DFT results

- SiF3* on Ru(0001): rev-vdW-DF2 nearest-neighbour Si_ads–Ru_surf distance 2.36 Å, maximum F-Si bond length within the adsorbate 1.65 Å